{"compound": "CrRaS2", "space_group": "P4/nmm", "system": "opposite spins on successive (100) layers", "method": "DFT-HSE06", "largest atomic spin magnetic moment [Bohr magnetons]": 3.499}